compound & space group & case & theory & remark & result \\
\hline
Nb1 O8 V2 W1 & P2/m & under uniaxial strain of +1.5% in the [100] direction & GGA-PBEsol & - & density of states within about 0.4 eV of the Fermi level 0.506 states/eV per atom; spin polarisation near the Fermi level 65.89 %; largest spin moment on one atom 1.603 μB \\
L11 PdPt & R$\bar{3}$m & - & WC & doubtful & density of states within about 0.4 eV of the Fermi level 1.524 states/eV per atom \\
LaIr3 & R-3m & at 12 GPa & SCAN & - & density of states within about 0.4 eV of the Fermi level 0.822 states/eV per atom \\
Pb7 Si4 Sn5 & P3m1 & - & LDA+SOC & - & density of states within about 0.4 eV of the Fermi level 0.289 states/eV per atom \\
C4 Ge2 Pb1 Si5 & Pmm2 & - & GGA-PBE & doubtful: the average over energy may be far from the value at the Fermi level itself, and can even change the other way & density of states within about 0.4 eV of the Fermi level 0.151 states/eV per atom \\
LiCo6P4 & P-6m2 & - & GGA-PBEsol & - & density of states within about 0.4 eV of the Fermi level 0.595 states/eV per atom \\
Nb1 O8 Ti2 W1 & Immm & under uniaxial strain of +3% in the [100] direction & r²SCAN & - & density of states within about 0.4 eV of the Fermi level 0.571 states/eV per atom; energy relative to the unstrained cell 8.027 meV/atom; uniaxial stress, positive in tension 7.664 GPa \\
O8 Ti1 V1 W2 & Immm & +1.2% (001) biaxial strain & r²SCAN & not the ground state & density of states within about 0.4 eV of the Fermi level 0.268 states/eV per atom; spin polarisation near the Fermi level 52.06 %; largest spin moment on one atom 1.538 μB \\
O8 Ti3 W1 & Cm & -2.4% (001) biaxial strain & PBEsol+U & doubtful: the cell's symmetry or starting geometry may have kept it from a lower structure & density of states within about 0.4 eV of the Fermi level 0.297 states/eV per atom \\
Al8 Ni3 Ti1 & C222 & - & GGA-PBE & - & density of states within about 0.4 eV of the Fermi level 0.531 states/eV per atom \\
Se8 Sn3 Ti1 & P2/m & +2.25% (100) biaxial strain & revTPSS & - & density of states within about 0.4 eV of the Fermi level 0.328 states/eV per atom \\
S7 Se1 Ta3 V1 & P3m1 & - & PBE+D3(BJ) & doubtful & density of states within about 0.4 eV of the Fermi level 0.626 states/eV per atom; spin polarisation near the Fermi level -8.48 % \\
Al1 C1 W1 Zr1 & P3m1 & ordered P3m1 structure with 33% unlike-atom pairs & rSCAN & - & density of states within about 0.4 eV of the Fermi level 0.443 states/eV per atom \\
Al3 As3 V2 & R32 & alternating spin-up and spin-down (10$\bar{1}$0) planes & GGA-PBEsol & - & density of states within about 0.4 eV of the Fermi level 0.569 states/eV per atom; largest spin moment on one atom 0.001 μB; energy relative to the ferromagnetic start -67.72 meV per V atom \\
VW4Si10 & I4/mmm & - & GGA-PBEsol & - & density of states within about 0.4 eV of the Fermi level 0.210 states/eV per atom \\
Fe2 Sc3 Si3 & Cmcm & shear strain of +1.12% between the [100] and [010] directions & TPSS & - & density of states within about 0.4 eV of the Fermi level 0.599 states/eV per atom \\
C1 Ge2 Si9 & P3m1 & -0.8% (0001) biaxial strain & GGA-PBEsol & - & density of states within about 0.4 eV of the Fermi level 0.086 states/eV per atom; energy relative to the unstrained cell 1.706 meV/atom; mean in-plane stress, positive in tension -1.733 GPa \\
Cs1 F5 Pd2 & Imma & +1.5% (001) biaxial strain & GGA-PBE & - & density of states within about 0.4 eV of the Fermi level 0.552 states/eV per atom; energy relative to the unstrained cell 1.347 meV/atom; mean in-plane stress, positive in tension 0.803 GPa \\
C6 Si5 V1 & P3m1 & spin-unpolarized & r²SCAN & - & density of states within about 0.4 eV of the Fermi level 0.165 states/eV per atom \\
spinel FeCr2S4 & Fd-3m & - & GGA-PBE & doubtful: the average over energy may be far from the value at the Fermi level itself, and can even change the other way & density of states within about 0.4 eV of the Fermi level 0.471 states/eV per atom; spin polarisation near the Fermi level 90.93 % \\
Mo3 Re1 S8 & Pmm2 & - & r²SCAN & - & density of states within about 0.4 eV of the Fermi level 0.255 states/eV per atom \\
Ag1 Li1 O1 & Pmmm & at p = 2.5 GPa & GGA-PBE & - & density of states within about 0.4 eV of the Fermi level 0.117 states/eV per atom \\
AlBAs2 & C2/m & - & r²SCAN & - & density of states within about 0.4 eV of the Fermi level 0.089 states/eV per atom \\
CaMg4Y & P-6m2 & - & GGA-PBEsol & doubtful & density of states within about 0.4 eV of the Fermi level 0.838 states/eV per atom \\
Ag6 Cd1 Li5 Sn4 & Fmm2 & uniaxially strained by -3% along [001], zero transverse strain & GGA-PBE & - & density of states within about 0.4 eV of the Fermi level 0.268 states/eV per atom; energy relative to the unstrained cell 5.018 meV/atom; uniaxial stress, positive in tension -2.784 GPa \\
Hf5 Si3 & P6$_{3}$/mcm & - & r²SCAN & - & density of states within about 0.4 eV of the Fermi level 0.455 states/eV per atom \\
Ni1 Si4 Ti3 & Pmc2$_{1}$ & +1% (001) biaxial strain & GGA-PBE & - & density of states within about 0.4 eV of the Fermi level 0.568 states/eV per atom; energy relative to the unstrained cell 1.709 meV/atom; mean in-plane stress, positive in tension 1.934 GPa \\
Ge5 Pb1 & C2/m & under uniaxial strain of +3% in the [100] direction & WC & - & density of states within about 0.4 eV of the Fermi level 0.205 states/eV per atom; uniaxial stress, positive in tension 2.233 GPa \\
S7 Se1 Ta3 W1 & P3m1 & - & LDA & doubtful & density of states within about 0.4 eV of the Fermi level 0.489 states/eV per atom \\
Hf1 O8 Ta3 & Pmmm & uniaxially strained by -4.5% along [010], zero transverse strain & GGA-PBE & - & density of states within about 0.4 eV of the Fermi level 0.377 states/eV per atom \\
BAl5N5As & P3m1 & - & rVV10 & doubtful & density of states within about 0.4 eV of the Fermi level 0.082 states/eV per atom \\
Si1 Zr1 & Cmcm & - & GGA-PBEsol & - & density of states within about 0.4 eV of the Fermi level 0.448 states/eV per atom \\